Calculated properties

Ba$_{3}$Mn$_{3}$O$_{7}$ [No. 9] by r²SCAN → K$_{0}$ 86 GPa
Li$_{2}$CaNiS$_{3}$ [No. 160] by r²SCAN → K$_{0}$ 64 GPa
MoCoSi [No. 74] by r²SCAN → K$_{0}$ 283 GPa
Li$_{3}$NbO$_{4}$ [No. 2] by r²SCAN → K$_{0}$ 55 GPa
TiMoCo2Si2 [I-42d] by r2SCAN+rVV10 → K$_{0}$ 208 GPa
Co4Pd12S7 [I-43m] by r²SCAN → K$_{0}$ 128 GPa
Ti$_{5}$Co$_{8}$Ir$_{2}$In$_{5}$ [No. 87] by r²SCAN → K$_{0}$ 160 GPa
Na$_{2}$Mn$_{2}$GeO$_{5}$ [No. 62] by r²SCAN → K$_{0}$ 76 GPa
Sc$_{2}$RuCd [No. 225] by r2SCAN+rVV10 → K$_{0}$ 116 GPa
NiAl$_{2}$TiO$_{6}$ [No. 146] by r²SCAN → K$_{0}$ 233 GPa
AcRuO$_{3}$ [No. 221] by r²SCAN → K$_{0}$ 201 GPa
Co$_{3}$Ge$_{7}$ [No. 229] by r²SCAN → K$_{0}$ 139 GPa
CaBe$_{4}$CN$_{2}$ [No. 38] by r²SCAN → K$_{0}$ 166 GPa
VMoO5F [P1] by r2SCAN+rVV10 → K$_{0}$ 60 GPa
Be$_{5}$NiO$_{4}$ [No. 115] by r²SCAN → K$_{0}$ 188 GPa
Fe$_{7}$(BF$_{4}$)F$_{20}$ [No. 1] by r2SCAN+U → K$_{0}$ 25 GPa
MgScAlSiN$_{4}$ [No. 7] by r²SCAN → K$_{0}$ 178 GPa
Mn$_{12}$RuSn$_{3}$ [No. 229] by r²SCAN → K$_{0}$ 84 GPa
La$_{3}$Zn$_{3}$Si$_{2}$ [No. 63] by r²SCAN → K$_{0}$ 62 GPa
Nb2V5CrBeB4 [P4/mcc] by r²SCAN → K$_{0}$ 235 GPa
Ni2Si3P [Pn-3m] by r²SCAN → K$_{0}$ 154 GPa
NaFeMoO$_{5}$ [No. 156] by r2SCAN+U → K$_{0}$ 71 GPa
TaOsC [No. 143] by r²SCAN → K$_{0}$ 336 GPa
RhSbSe [No. 198] by r2SCAN+rVV10 → K$_{0}$ 128 GPa
Co$_{7}$Pt [No. 42] by r²SCAN → K$_{0}$ 223 GPa
Rh2InSb [Pmn21] by r²SCAN → K$_{0}$ 120 GPa
ordered KCrTe$_{1.75}$Se$_{0.25}$ [No. 160] by r2SCAN+rVV10 → K$_{0}$ 41 GPa
MgSiO$_{3}$ [No. 2] by r²SCAN → K$_{0}$ 136 GPa [measured: MgSiO3 (low-pressure clinoenstatite): bulk modulus = 108.5 GPa (300 K, isothermal)]
Fe4Al9 [P4/mmm] by r²SCAN → K$_{0}$ 101 GPa
pre-perovskite PbTiO3 [I4/m] by r²SCAN → K$_{0}$ 68 GPa [measured: PbTiO3 (tetragonal perovskite, P4mm): bulk modulus = 88 GPa (single crystal, Brillouin light scattering)]
YAuZn$_{4}$ [No. 187] by r²SCAN → K$_{0}$ 102 GPa
Nb3Fe10Ga7 [Immm] by r²SCAN → K$_{0}$ 138 GPa